1. KCuSe (P4/nmm): HSE net magnetization 0.0 μ_B/atom
2. Ce3Ga2B12 (I41/amd): r²SCAN (remark: the magnetic order is undecided) net magnetization 0.1 μ_B/atom
3. AgScTe2 (R-3m): HSEsol net magnetization 0.0 μ_B/atom
4. Rb2NiP2 (Cmcm): GGA-PBE net magnetization 0.0 μ_B/atom
5. V2Be2SiB (Cmcm): r²SCAN net magnetization 0.0 μ_B/atom
6. Cs₃FeO₃ (P6̄2m): r²SCAN net magnetization 0.0 μ_B/atom
7. LiAg₂F₆ (C2/c): r²SCAN net magnetization 0.0 μ_B/atom
8. Si₄BiAs₅ (P3̄m1): r²SCAN net magnetization 0.0 μ_B/atom
9. Rb₂HgSiTe₄ (I4̄2m): HSE net magnetization 0.0 μ_B/atom
10. ThTaN₃ (R3c): r²SCAN net magnetization 0.0 μ_B/atom
11. BaIr₂O₆ (P3̄1m): r²SCAN net magnetization 0.0 μ_B/atom
12. ordered Hf₀.₅Ti₀.₅F₄ (C2/c): r²SCAN+rVV10 net magnetization 0.0 μ_B/atom
13. Li₂Mg(CO₃)₂ (R3̄): r²SCAN net magnetization 0.0 μ_B/atom
14. Y₃Bi₅Se₁₂ (R3m): r²SCAN+rVV10 net magnetization 0.0 μ_B/atom
15. LuAg2Al (Fm-3m): r²SCAN net magnetization 0.0 μ_B/atom
16. magnesium indium telluride (I4̄2m): rev-vdW-DF2 net magnetization 0.0 μ_B/atom
17. ZrI₂Br (C2/m): HSE net magnetization 0.0 μ_B/atom
18. MnRhPt₂ (P4/mmm): r²SCAN+rVV10 net magnetization 0.0 μ_B/atom
19. aluminium monosulfide (R3m): r²SCAN+rVV10 net magnetization 0.0 μ_B/atom
20. BaAlO₂I (C222₁): r²SCAN+rVV10 net magnetization 0.0 μ_B/atom
21. Mn3F8 (P-1): r²SCAN+U net magnetization 1.2 μ_B/atom
22. GaBS₃ (Cc): HSEsol net magnetization 0.0 μ_B/atom
23. Ba8Co8O23 (Amm2): r²SCAN (remark: the magnetic order is undecided) net magnetization 0.1 μ_B/atom
24. Ca2Hf2Ge2O (I4/mmm): r²SCAN net magnetization 0.1 μ_B/atom
25. Rb₂AgBi (Cmcm): r²SCAN+rVV10 net magnetization 0.0 μ_B/atom
26. Cr₂S₂Cl (Pnma): r²SCAN+rVV10 net magnetization 1.4 μ_B/atom
27. vacancy-ordered double perovskite rubidium hexabromostannate(IV): rev-vdW-DF2 net magnetization 0.0 μ_B/atom
28. Li6AlSi (R-3m): GGA-PBE net magnetization 0.0 μ_B/atom
29. SmRu₅ (P6/mmm): GGA-PBE (remark: 4f moments left out) net magnetization 0.0 μ_B/atom
30. vacancy-ordered double perovskite rubidium hexachlorotellurate(IV): r²SCAN net magnetization 0.0 μ_B/atom
31. MgSiH₃F₉ (R3): r²SCAN net magnetization 0.0 μ_B/atom
32. Ba₂HgTe₃ (Cmcm): r²SCAN+rVV10 net magnetization 0.0 μ_B/atom